## Ca2ZnAl2 [Immm]
DFT (r2SCAN) results
optical absorption per unit volume of a small spherical particle in water between 400 and 700 nm: 18 μm²/μm³
optical absorption per unit volume of a small spherical particle in water between 700 and 1350 nm: 3.9 μm²/μm³

## tetragonal protactinium diphosphide [P4/nmm]
DFT (r2SCAN) results
optical absorption per unit volume of a small spherical particle in water between 400 and 700 nm: 11 μm²/μm³
optical absorption per unit volume of a small spherical particle in water between 700 and 1350 nm: 5.2 μm²/μm³

## tetragonal Cu₁₄InGa [P4/mmm]
DFT (r2SCAN) results
optical absorption per unit volume of a small spherical particle in water between 400 and 700 nm: 27 μm²/μm³
optical absorption per unit volume of a small spherical particle in water between 700 and 1350 nm: 0.95 μm²/μm³

## monoclinic PdAgAu [C2/m]
DFT (r2SCAN) results
optical absorption per unit volume of a small spherical particle in water between 400 and 700 nm: 21 μm²/μm³
optical absorption per unit volume of a small spherical particle in water between 700 and 1350 nm: 5.6 μm²/μm³

## hexagonal Zr₃Ti [P6₃/mmc]
DFT (r2SCAN) results
optical absorption per unit volume of a small spherical particle in water between 400 and 700 nm: 12 μm²/μm³
optical absorption per unit volume of a small spherical particle in water between 700 and 1350 nm: 3.8 μm²/μm³

## Sc5NiGa4 [P4/mmm]
DFT (r2SCAN) results
optical absorption per unit volume of a small spherical particle in water between 400 and 700 nm: 14 μm²/μm³
optical absorption per unit volume of a small spherical particle in water between 700 and 1350 nm: 4.3 μm²/μm³

## monoclinic Ca₃Pd₂Ag₄ [C2/m]
DFT (r2SCAN) results
optical absorption per unit volume of a small spherical particle in water between 400 and 700 nm: 34 μm²/μm³
optical absorption per unit volume of a small spherical particle in water between 700 and 1350 nm: 5.1 μm²/μm³

## NiIrGaAl [P4mm]
DFT (r2SCAN) results
optical absorption per unit volume of a small spherical particle in water between 400 and 700 nm: 19 μm²/μm³
optical absorption per unit volume of a small spherical particle in water between 700 and 1350 nm: 6.1 μm²/μm³

## orthorhombic La₃Au₂Zn₉ [Immm]
DFT (r2SCAN) results
optical absorption per unit volume of a small spherical particle in water between 400 and 700 nm: 18 μm²/μm³
optical absorption per unit volume of a small spherical particle in water between 700 and 1350 nm: 4.2 μm²/μm³

## CuTaTe2 [P21/m]
DFT (r2SCAN) results
optical absorption per unit volume of a small spherical particle in water between 400 and 700 nm: 7.7 μm²/μm³
optical absorption per unit volume of a small spherical particle in water between 700 and 1350 nm: 4.0 μm²/μm³

## tetragonal NpRu₂Si₂ [I4/mmm]
DFT (r2SCAN) results
optical absorption per unit volume of a small spherical particle in water between 400 and 700 nm: 16 μm²/μm³
optical absorption per unit volume of a small spherical particle in water between 700 and 1350 nm: 6.9 μm²/μm³

## tetragonal SrPd₂InGe [P4/nmm]
DFT (r2SCAN) results
optical absorption per unit volume of a small spherical particle in water between 400 and 700 nm: 36 μm²/μm³
optical absorption per unit volume of a small spherical particle in water between 700 and 1350 nm: 4.7 μm²/μm³

## monoclinic Sc₆As₃P₂Se [C2/m]
DFT (r2SCAN) results
optical absorption per unit volume of a small spherical particle in water between 400 and 700 nm: 12 μm²/μm³
optical absorption per unit volume of a small spherical particle in water between 700 and 1350 nm: 4.8 μm²/μm³

## La2Ir2Ga3 [C2/m]
DFT (r2SCAN) results
optical absorption per unit volume of a small spherical particle in water between 400 and 700 nm: 15 μm²/μm³
optical absorption per unit volume of a small spherical particle in water between 700 and 1350 nm: 6.1 μm²/μm³

## cubic InCr₂S₄ [Fd3̄m]
DFT (r2SCAN) results
optical absorption per unit volume of a small spherical particle in water between 400 and 700 nm: 7.5 μm²/μm³
optical absorption per unit volume of a small spherical particle in water between 700 and 1350 nm: 12 μm²/μm³

## tetragonal PtCuAg [I4mm]
DFT (r2SCAN) results
optical absorption per unit volume of a small spherical particle in water between 400 and 700 nm: 20 μm²/μm³
optical absorption per unit volume of a small spherical particle in water between 700 and 1350 nm: 5.4 μm²/μm³